First-principles data

Q: What does DFT-PBEsol give for a (775) slab of cubic cobalt (Co) [Fm-3m] (off-cut from (111), not reconstructed) (remark: not checked against measurements)?
A: The electron work function is 4.93 eV.
As measured, Co (fcc, Fm-3m) has a work function of 5 eV.

Q: What does RPBE on rescaled PBEsol geometries give for the (243) surface of TiN [Fm-3m] (unreconstructed, vicinal to Ti-ended (111), second lowest-energy edge termination in PBEsol at midway chemical potentials, whose least coordinated atom is Ti with 2 neighbours, stoichiometric) (remark: not checked against measurements)?
A: The electron work function is 3.72 eV.
As measured, TiN (Fm-3m) has a work function of 4.6 eV.